DFT results

At the PET-OMat-S+D3(BJ) (machine-learned potential) level, Br(Te) in W2Mo2S7Te (Pm) (1/4 substitution) shows a ΔE_sub of -0.19 eV.
According to rev-vdW-DF2, the (010) facet of ordered Cd0.8Zn0.2Te (Cm) (4.5 Å thick film) has a calculated Eg (direct) of 2.024 eV. Experimentally, Cd0.8Zn0.2Te (alloy, F-43m) has an optical gap of 1.57 eV (300 K, transmission cut-on energy, optical transmission).
At the DFT (r2SCAN) level, the (11-20) facet of ZnGeN2 (R3m) (6.4 Å thick film) shows an ionization potential of 5.72 eV.
At the HISS level, USeO5 (P21/m) shows a calculated E_gap of 5.15 eV.